Simulation summary

Calculations on a C atom (bonded to 3 H and Al; one of 2 alike) of intact adsorbed AlMe2(OiPr) on half-monolayer (2×1) phase of O in triply coordinated sites on Mo(110) (adsorbate coverage of 0.89 per nm²) with PBEsol ΔSCF on r2SCAN+rVV10 geometries (remark: its lab check passed, but had no case like this; at best metastable, as a reacted form is lower; the hole is probably overscreened in this small cell) yield a C 1s core-level binding energy (CLBE, Fermi-level reference, aligned to one measured peak) of 283.43 eV.